[optPBE-vdW] KInO2 in R-3m: formation energy from the elements = -1.47 eV per atom
[PBEsol] NaLuO2 in I41/amd: volume = 12.7 Å3/atom